Formula & Symmetry & Method & Remark & Enthalpy of mixing ΔH$_{mix}$ from the Pc end members GeSeS and SnSeS [meV atom⁻¹] \\
\hline
Sn$_{3}$GeSe$_{4}$S$_{4}$ & P1, No. 1 & B3PW91 & doubtful: it includes the strain energy of another functional's geometry & -3.210 \\
SnGeSe$_{2}$S$_{2}$ & P1, No. 1 & B3PW91 & doubtful: it includes the strain energy of another functional's geometry & -0.267 \\